{"compound": "Ag2In3Sn4", "space_group": "C2/m", "method": "r²SCAN", "average Bader charge of Ag [e]": -0.34, "average Bader charge of In [e]": 0.26, "average Bader charge of Sn [e]": -0.03}